Calculated properties

formula	space group	theory	result
VCr3Al2	P4mm	r2SCAN + SOC	magnetic anisotropy constant 0.11 MJ/m³; magnetic anisotropy energy 0.014 meV per magnetic atom
orthorhombic CrPd6Al	Cmmm	r2SCAN + SOC	magnetic anisotropy constant 0.099 MJ/m³; magnetic anisotropy energy 0.072 meV per magnetic atom
tetragonal Co2Zn2Ga	P4/mbm	r2SCAN + SOC	magnetic anisotropy constant -0.069 MJ/m³; magnetic anisotropy energy -0.014 meV per magnetic atom
rhombohedral La3MgFe8	R3m	r2SCAN + SOC	magnetic anisotropy constant 0.070 MJ/m³; magnetic anisotropy energy 0.011 meV per magnetic atom; magnetic anisotropy field 0.18 T; magnetic hardness parameter 0.30; bound on the energy product 115 kJ/m³